Hf2TiAuC (No. 123) was studied in DFT-r2SCAN, where its per-atom electron population of the occupied C(2p) states equals 3.4 and its normalized first moment of the occupied C 2p projected density of states about EF equals -3.80 eV.